With r2SCAN, we obtain for ScZrRhZn (space group P4mm, #99) a mean Sc Bader volume of 11.1 Å^3, a mean Zr Bader volume of 14.9 Å^3, a mean Rh Bader volume of 23.9 Å^3 and a mean Zn Bader volume of 21.0 Å^3.
Calculations on MgNi6ZnN2 (space group Fm-3m, #225) with r2SCAN yield a mean Mg Bader volume of 5.3 Å^3, a mean Ni Bader volume of 12.0 Å^3, a mean Zn Bader volume of 12.5 Å^3 and a mean N Bader volume of 7.8 Å^3.
With r2SCAN+rVV10, we obtain for CsZr2Cl7 (space group P21/m, #11) a mean Cs Bader volume of 37.2 Å^3, a mean Zr Bader volume of 13.5 Å^3 and a mean Cl Bader volume of 30.0 Å^3.
With r2SCAN, we obtain for Sc3GaS (space group Pnma, #62) a mean Sc Bader volume of 13.6 Å^3, a mean Ga Bader volume of 34.2 Å^3 and a mean S Bader volume of 24.2 Å^3.
With r2SCAN, we obtain for YScO2S (space group P21/m, #11) a mean Y Bader volume of 13.2 Å^3, a mean Sc Bader volume of 9.8 Å^3, a mean O Bader volume of 13.6 Å^3 and a mean S Bader volume of 33.1 Å^3.
Calculations on Nb2Mo4Zn3C3 (space group C2/c, #15) with r2SCAN yield a mean Nb Bader volume of 15.1 Å^3, a mean Mo Bader volume of 14.2 Å^3, a mean Zn Bader volume of 15.6 Å^3 and a mean C Bader volume of 9.5 Å^3.
With r2SCAN, we obtain for Sc8Te4Se3S (space group R-3m, #166) a mean Sc Bader volume of 12.0 Å^3, a mean Te Bader volume of 37.0 Å^3, a mean Se Bader volume of 29.7 Å^3 and a mean S Bader volume of 26.4 Å^3.
Calculations on Hf2PdAl (space group P4/nmm, #129) with r2SCAN yield a mean Hf Bader volume of 18.3 Å^3, a mean Pd Bader volume of 21.3 Å^3 and a mean Al Bader volume of 15.8 Å^3.
With r2SCAN, we obtain for Mg2Pd6BAs (space group P-1, #2) a mean Mg Bader volume of 6.2 Å^3, a mean Pd Bader volume of 20.0 Å^3, a mean B Bader volume of 6.0 Å^3 and a mean As Bader volume of 17.9 Å^3.
Calculations on Ta3Rh (space group Pm-3n, #223) with r2SCAN yield a mean Ta Bader volume of 15.7 Å^3 and a mean Rh Bader volume of 20.7 Å^3.
With r2SCAN, we obtain for Ba3Al2Ge3 (space group Cmcm) a mean Ba Bader volume of 30.2 Å^3, a mean Al Bader volume of 14.2 Å^3 and a mean Ge Bader volume of 37.7 Å^3.
With r2SCAN, we obtain for Cs2KAl3F12 (space group R-3m, #166) a mean Cs Bader volume of 35.6 Å^3, a mean K Bader volume of 18.2 Å^3, a mean Al Bader volume of 3.0 Å^3 and a mean F Bader volume of 14.4 Å^3.
Calculations on ScInS2 (space group R3m, #160) with r2SCAN yield a mean Sc Bader volume of 10.1 Å^3, a mean In Bader volume of 26.2 Å^3 and a mean S Bader volume of 27.3 Å^3.
Calculations on La6Ti3S14 (space group P3, #143) with r2SCAN yield a mean La Bader volume of 20.9 Å^3, a mean Ti Bader volume of 10.2 Å^3 and a mean S Bader volume of 28.1 Å^3.
With r2SCAN, we obtain for Nb6VW (space group Amm2, #38) a mean Nb Bader volume of 17.2 Å^3, a mean V Bader volume of 13.6 Å^3 and a mean W Bader volume of 21.5 Å^3.
With r2SCAN+rVV10, we obtain for MgGeI4 (space group C2/m, #12) a mean Mg Bader volume of 6.6 Å^3, a mean Ge Bader volume of 19.0 Å^3 and a mean I Bader volume of 46.0 Å^3.
With r2SCAN+rVV10, we obtain for K3La2YS6 (space group C2/m, #12) a mean K Bader volume of 21.2 Å^3, a mean La Bader volume of 21.3 Å^3, a mean Y Bader volume of 14.8 Å^3 and a mean S Bader volume of 35.1 Å^3.
With r2SCAN, we obtain for Y2CuAuSn2 (space group Pm, #6) a mean Y Bader volume of 16.3 Å^3, a mean Cu Bader volume of 19.8 Å^3, a mean Au Bader volume of 28.7 Å^3 and a mean Sn Bader volume of 30.8 Å^3.
With r2SCAN, we obtain for La3Ru4Sn13 (space group Pm-3n) a mean La Bader volume of 22.6 Å^3, a mean Ru Bader volume of 20.9 Å^3 and a mean Sn Bader volume of 24.9 Å^3.
Calculations on KMnF3 (space group Imma) with r2SCAN+U yield a mean K Bader volume of 18.8 Å^3, a mean Mn Bader volume of 9.6 Å^3 and a mean F Bader volume of 15.0 Å^3.
Calculations on Rb2AgPbF6 (space group Fm-3m, #225) with r2SCAN yield a mean Rb Bader volume of 27.6 Å^3, a mean Ag Bader volume of 16.2 Å^3, a mean Pb Bader volume of 18.1 Å^3 and a mean F Bader volume of 16.6 Å^3.
Calculations on CsRbCdH4 (space group Cmcm, #63) with r2SCAN yield a mean Cs Bader volume of 41.5 Å^3, a mean Rb Bader volume of 32.3 Å^3, a mean Cd Bader volume of 27.2 Å^3 and a mean H Bader volume of 15.8 Å^3.
With r2SCAN, we obtain for RhPd14Sb (space group Amm2, #38) a mean Rh Bader volume of 15.1 Å^3, a mean Pd Bader volume of 15.1 Å^3 and a mean Sb Bader volume of 15.9 Å^3.
Calculations on Yb2NCl3 (space group P-1, #2) with r2SCAN yield a mean Yb Bader volume of 15.4 Å^3, a mean N Bader volume of 15.2 Å^3 and a mean Cl Bader volume of 30.0 Å^3.